1. AcTe₂S (Cmcm, orthorhombic): r2SCAN E_form -1.51 eV/atom
2. ThSbSe (P4/nmm, tetragonal), (001) surface plane: r2SCAN surface energy per unit area 0.58 J/m2
3. AgPbSbTe3 (Imm2): r2SCAN+rVV10 net magnetization 0.00 μ_B/atom
4. Ca₂CeO₄ (Pbam, orthorhombic): HSE06 calculated smallest valence-to-conduction band separation at the same k-point 4.17 eV
5. InNbTeO₅(TeO₃) (Pca2₁, orthorhombic): r2SCAN, with faces that a learned potential relaxed and DFT didn't E_f (5 nm NP, from slabs relaxed by MLIP, not DFT) -1.676 eV/atom
6. HgZnGe2As4 (I-4): the study of doping limits (r2SCAN, against HSE06's band edges) n-type doping limit below the conduction band minimum -0.43 eV, EF − EV at the p-type doping limit -0.01 eV
7. Y5Ge4 (Cmce): r2SCAN (remark: another defect is cheaper) lowest formation energy of an AB + BA antisite defect pair 4.78 eV
8. MgScAlO₄ (R3m, rhombohedral): r2SCAN+rVV10 net magnetization 0.00 μ_B/atom
9. YIn7Se20 (Cm), (10-1) surface: r2SCAN+rVV10 (remark: perhaps lowered by a distortion) surface energy per unit area 0.21 J/m2
10. Fe₄Al₃Si (R-3m, rhombohedral), nonmagnetic calculation: r2SCAN ρ_calc 6.23 g/cm^3, E_coh 4.42 eV/atom, DOS(EF) 1.149 per eV per atom
11. Bi₃GaO₆ (Cmc2₁, orthorhombic): r2SCANh calculated bandgap 3.73 eV
12. BaHf7AsO16 (P1): r2SCAN (remark: the magnetic order is undecided) maximum local magnetic moment 0.15 μB, magnetization 0.04 T